Simulation summary

Formula; Symmetry; System; Theory; Remark; Result
gaseous hexamethyldisilazane (SiMe3(NHSiMe3)); -; "Si atom (bonded to N and 3 C; one of 2 alike), free molecule"; PBEsol ΔSCF on r²SCAN+rVV10 geometries; -; "core-level Si 2p3/2 binding energy (from the vacuum level, calibrated to one measured line) 105.89 eV; core-level Si 2p3/2 binding-energy shift (relative to Si bonded to 4 H in gaseous SiH4) -1.21 eV"
lone Au ad-atom on Co(0001); -; non-reacted adsorption configuration; RPBE; the same calculation in r2SCAN+rVV10 missed its lab check; binding energy against the free atom (positive if bound) 2.59 eV
gaseous CHF=CF; -; name: 1,2-difluorovinyl radical; ωB97M-V//ωB97X-D3(BJ); not checked against measurements; "vertical ionization energy 10.42 eV; vertical electron affinity 1.32 eV; anion vertical detachment energy 2.73 eV"
amorphous mixed oxide of indium, gallium and zinc in the atomic proportions 4:2:3; -; O atom (bonded to 1 Ga and 2 Zn at 1.83 to 1.96 Å), quenched structure 5, no defects; r2SCAN; "such values missed their lab check; a learned potential made the glass"; "quadrupole coupling C_Q of ¹⁷O 5.03 MHz; field-gradient asymmetry η 0.15"
SiMe2(NMe2)2 adsorbed on α-quartz SiO2(0001) with 9.7 geminal silanols per nm²; -; adsorbed as the whole molecule, 0.70 per square nanometre; r²SCAN+rVV10; -; "net Bader charge on the adsorbate 0.15 e; vacuum level shift on adsorption -0.93 eV"
freestanding (011)-oriented monoclinic HfO2 (P21/c) thin film with a thickness of 6 cation layers; -; bare surfaces; r²SCAN+rVV10; not checked against measurements; "mean cation Bader charge in cation layer 1 (counted from the surface, mean of both faces) 2.58 e; mean cation Bader charge in cation layer 2 (counted from the surface, mean of both faces) 2.64 e; mean cation Bader charge in cation layer 3 (counted from the surface, mean of both faces) 2.65 e"
one Cr atom on a free-standing 1H-MoSe2 sheet with a MoSe3 vacancy complex cut from the top side, three Se neighbours of the missing Mo being absent; -; -; HSE06+rVV10 on r²SCAN+rVV10 geometries; the same calculation in r2SCAN+rVV10 missed its lab check; "binding energy (at its deepest site, against the free atom, positive if bound) 3.94 eV; energy relative to the free atom (at the transition state for passing through) -3.17 eV; energy relative to an adatom on the pristine sheet (at its deepest site) -2.91 eV; energy relative to an adatom on the pristine sheet (at the transition state for passing through) -2.14 eV"
the fcc Ir(001) / 6.8 N atoms per nm² / fcc Ir(001) junction; -; listed from the bottom up, close-packed rows parallel; r2SCAN; an idealized interface; net Bader charge per area of the N -6.2 e/nm²
GaN; -; point defect Ta_{Ga}, spin magnetic moments of 0 and 1 μB in charge states +2 and +1, respectively; HSE06; such values missed their lab check; "relaxation energy (charge +2, from the geometry of charge +1) 0.68 eV; Huang Rhys factor (charge +2, from the geometry of charge +1) 16; effective phonon energy (charge +2, along the +2/+1 configuration coordinate) 38 meV; effective phonon energy (charge +1, along the +2/+1 configuration coordinate) 35 meV; emission width at 0 K (hole capture at charge +1) 0.43 eV"
non-crystalline InGaZnO4; -; "In atom (neighbours O at 2.05, 2.07, 2.25, 2.41 and 2.53 Å; nearest metal In at 3.34 Å; 1.97 Å from the defect) at an O vacancy (charge +1; the missing O was bonded to 2 In and 1 Ga; nearest metals In at 1.9 Å, In at 2.0 Å, Ga at 2.6 Å, Ga at 2.7 Å and In at 3.5 Å)"; HSE06 on r²SCAN geometries; "not checked against measurements; a learned potential made the glass; this method's Ga and In couplings were 30 to 70% too small in two measured radicals; the isotropic part lacks core polarization"; "isotropic ¹¹⁵In hyperfine coupling 1698 MHz; principal ¹¹⁵In hyperfine value (smallest in size) 1638 MHz; principal ¹¹⁵In hyperfine value (middle in size) 1641 MHz; principal ¹¹⁵In hyperfine value (largest in size) 1813 MHz"
gas-phase reaction Si2H6 → SiH3SiH + H2; -; -; PBE0-D3(BJ); "the same calculation in ωB97M-V missed its lab check on main-group barriers; the saddle lies below the separated products"; "activation enthalpy at 298 K (one step) 201.0 kJ/mol; activation entropy at 298 K and 1 bar (one step) 21 J/(mol K)"
GaAl7N8; Cm; Sb on Al's site, an ordered alloy, on the 4b site with 4 N neighbours at a mean 1.89 Å; r2SCAN; -; "unpaired electrons (charge +2) 0.0; unpaired electrons (charge +1) 1; unpaired electrons (charge 0) 0.0; unpaired electrons (charge -1) 1; unpaired electrons (charge -2) 0.0; local moment on the Sb atom (charge +1, in its PAW sphere) 0.15 μB"
CaHfO3 with the perovskite structure; -; epitaxial (001) film, in-plane biaxial strain of 0%, orthorhombic Pnma, pseudocubic cell with a ≤ b; r²SCAN+rVV10; "this method missed its lab check; functionals give different space groups; r2SCAN+rVV10 missed a lab check of how strain shifts anatase's soft mode"; "soft-mode frequency along a 191 cm-1; soft-mode frequency along b 91 cm-1; soft-mode frequency along c 191 cm-1; soft-mode share of the ionic permittivity along a 0.25; soft-mode share of the ionic permittivity along b 0.22; soft-mode share of the ionic permittivity along c 0.25"
amorphous mixed oxide of indium, gallium and zinc in the atomic proportions 2:1:1; -; "O atom (bonded to 2 In and 2 Zn; 2.94 Å from the defect) at an O vacancy (charge 0; the missing O was bonded to 4 In; nearest metals In at 1.9 Å, In at 2.2 Å, In at 2.6 Å, In at 2.7 Å and Zn at 3.2 Å)"; HSE06 on r²SCAN geometries; "such values missed their lab check; a learned potential made the glass"; quadrupole coupling C_Q of ¹⁷O 3.20 MHz
amorphous mixed oxide of indium, gallium and zinc in the atomic proportions 5:1:6; -; "O atom (bonded to 4 Zn; 2.38 Å from the defect) at interstitial H (charge +1; as a hydroxyl; nearest metals Zn at 2.6 Å, Zn at 2.6 Å, In at 2.6 Å, Zn at 2.8 Å and Zn at 2.8 Å)"; LAK on r²SCAN geometries; "such values missed their lab check; a learned potential made the glass; includes a lasting rearrangement of the glass"; quadrupole coupling C_Q of ¹⁷O 2.44 MHz
Ru(0001) (clean surface); -; "reaction triazole → C2H3N3* (with its ring open; triazole = 1,2,4-triazole), 1.01 nm² periodic slab model"; optB88-vdW//r²SCAN+rVV10; r2SCAN+rVV10 missed its lab check on barriers; "activation barrier (from the adsorbed state) 0.43 eV; transition-state energy (relative to the separated reactants) -0.73 eV"
AlN(0001) surface terminated by NH2 on three quarters of the top Al and by NH3 on the remaining quarter; -; reaction Mo(CO)6 → Mo(CO)5* + CO, 1.00 nm² periodic slab model; r²SCAN+rVV10; "this method missed its lab check on barriers; the polar slab has an unscreened field"; "activation barrier (from the adsorbed state) 1.41 eV; transition-state energy (relative to the separated reactants) 0.95 eV"
pair of neutral Te and Os atoms in vacuum; -; zero of energy at infinitely separated atoms, lowest electronic state obtained; scalar-relativistic Hartree-Fock; "not checked against measurements; lacks spin-orbit coupling, which matters here"; "interaction energy (2 Å apart) 2.833 eV; interaction energy (2.2 Å apart) 0.128 eV"
C54 TiSi2(001) with one adsorbed C atom per cell; -; 157 Å² surface cell, with a the shortest axis and c the longest; r2SCAN; "not checked against measurements; the bare face reconstructs in this cell"; "fraction of reflected electrons that keep their in-plane wavevector 0.58; fraction of electrons reflected into another band 0.36"
gaseous SiFCl3⁺; -; doublet, cation of: trichlorofluorosilane; ωB97X-D3(BJ); -; "lowest Hirshfeld spin population on one Cl atom 0.00; highest Hirshfeld spin population on one Cl atom 0.50"
gas-phase reaction Al(OtBu)3 + NH3 → Al(NH2)(OtBu)2 + tBuOH; -; -; CCSD(T)//PBE0-D3(BJ); not checked against measurements; reaction enthalpy at 298 K 51.8 kJ/mol
Mo; Im-3m; freestanding (111) thin film (t = 0.91 nm), at 300 K, for charge transport in the [1-21] direction in a slab of 10 atomic planes; PBEsol on rescaled r²SCAN geometries; not checked against measurements; "ballistic conductance per width (Fermi level shifted by -0.2 eV) 8.53 G₀/nm; ballistic conductance per width (Fermi level shifted by -0.1 eV) 7.76 G₀/nm; ballistic conductance per width (Fermi level shifted by +0.1 eV) 7.25 G₀/nm; ballistic conductance per width (Fermi level shifted by +0.2 eV) 6.18 G₀/nm"
Cl⁻ formation from gaseous RuCl(NH2) by electron-induced ion-pair dissociation, leaving Ru(NH2)⁺; -; -; ωB97M-V//ωB97X-D3(BJ); not checked against measurements; thermochemical threshold energy at 0 K 7.76 eV
gaseous MoH(CO)2⁺; -; triplet, cation of: dicarbonylhydridomolybdenum; ωB97X-D3(BJ); a ground state's spin is unsure; "Mo-H distance 1.652 Å; Mo-C distance (center to ligand) 1.999 Å; C-Mo-C angle 87 degrees; C-Mo-H angle 77 degrees"